{"formula": "Hf2CaN3", "sg": "No. 12", "xc": "r2SCAN meta-GGA", "magnetic moment [μB/atom]": 0.0}
{"formula": "La2CuCoO6", "sg": "P21/c", "xc": "r2SCAN meta-GGA", "magnetic moment [μB/atom]": 0.0}
{"formula": "TlBaBiWO6", "sg": "R3", "xc": "r2SCAN meta-GGA", "magnetic moment [μB/atom]": 0.0}
{"formula": "Hf2N2Te", "sg": "No. 131", "xc": "HSEsol", "magnetic moment [μB/atom]": 0.0}
{"formula": "SrBe4O5", "sg": "C2", "xc": "HSEsol", "magnetic moment [μB/atom]": 0.0}
{"formula": "ThCeO4", "sg": "No. 164", "xc": "r2SCAN+rVV10", "magnetic moment [μB/atom]": 0.0}
{"formula": "AlNb4C3 MAX phase", "xc": "r2SCAN meta-GGA", "magnetic moment [μB/atom]": 0.0}
{"formula": "LiBSe2", "sg": "No. 115", "xc": "r2SCAN+rVV10", "magnetic moment [μB/atom]": 0.0}
{"formula": "Ta2Pb2Sr7N6", "sg": "No. 5", "xc": "r2SCAN meta-GGA", "magnetic moment [μB/atom]": 0.0}
{"formula": "TaMnLa2O6", "sg": "No. 14", "xc": "r2SCAN meta-GGA", "magnetic moment [μB/atom]": 0.4}
{"formula": "W4V", "sg": "No. 87", "xc": "r2SCAN meta-GGA", "magnetic moment [μB/atom]": 0.0}
{"formula": "ordered RhIn0.5Ga0.5", "sg": "No. 123", "xc": "r2SCAN+rVV10", "magnetic moment [μB/atom]": 0.0}
{"formula": "AlCuCa2O3S", "sg": "No. 129", "xc": "r2SCAN meta-GGA", "magnetic moment [μB/atom]": 0.0}
{"formula": "Ba2SrBeO4", "sg": "P21/m", "xc": "r2SCAN+rVV10", "magnetic moment [μB/atom]": 0.0}
{"formula": "AlWCN", "sg": "No. 186", "xc": "r2SCAN meta-GGA", "magnetic moment [μB/atom]": 0.0}
{"formula": "Al8Ge", "sg": "No. 139", "xc": "r2SCAN meta-GGA", "magnetic moment [μB/atom]": 0.0}
{"formula": "Pt2Ra4Se", "sg": "No. 166", "xc": "r2SCAN+rVV10", "magnetic moment [μB/atom]": 0.0}
{"formula": "Hf7O8N4", "sg": "No. 2", "xc": "r2SCAN meta-GGA", "magnetic moment [μB/atom]": 0.0}
{"formula": "MnLi17N6", "sg": "No. 47", "xc": "r2SCAN meta-GGA", "magnetic moment [μB/atom]": 0.0}
{"formula": "PbTa2S4", "sg": "R32", "xc": "r2SCAN+rVV10", "magnetic moment [μB/atom]": 0.0}
{"formula": "Sc12CsSi2Te12", "sg": "No. 164", "xc": "r2SCAN+rVV10", "magnetic moment [μB/atom]": 0.0}
{"formula": "HfMgLu2Rb4O8", "sg": "No. 51", "xc": "r2SCAN+rVV10", "magnetic moment [μB/atom]": 0.0}
{"formula": "PdCo8Ca11Ge12O48", "sg": "No. 5", "xc": "r2SCAN+U", "magnetic moment [μB/atom]": 0.0}
{"formula": "Ga3CuNi4", "sg": "No. 65", "xc": "r2SCAN meta-GGA", "magnetic moment [μB/atom]": 0.0}
{"formula": "Dy2CF2", "sg": "No. 164", "xc": "r2SCAN+rVV10", "remark": "4f moments left out", "magnetic moment [μB/atom]": 0.0}
{"formula": "AuW2Nb", "sg": "No. 129", "xc": "r2SCAN meta-GGA", "magnetic moment [μB/atom]": 0.0}
{"formula": "GaPd6Sb", "sg": "No. 123", "xc": "r2SCAN meta-GGA", "magnetic moment [μB/atom]": 0.0}
{"formula": "Pt6Si5", "sg": "No. 11", "xc": "r2SCAN meta-GGA", "magnetic moment [μB/atom]": 0.0}
{"formula": "ordered Mg0.5Zn0.5O", "sg": "No. 26", "xc": "r2SCAN meta-GGA", "magnetic moment [μB/atom]": 0.0}
{"formula": "YInO3", "sg": "Pnma", "xc": "r2SCANh", "magnetic moment [μB/atom]": 0.0}
{"formula": "KIr2Sb2", "sg": "P4/nmm", "xc": "r2SCAN+rVV10", "magnetic moment [μB/atom]": 0.0}
{"formula": "umangite (Cu3Se2)", "xc": "r2SCAN meta-GGA", "remark": "the magnetic order is undecided", "magnetic moment [μB/atom]": 0.1}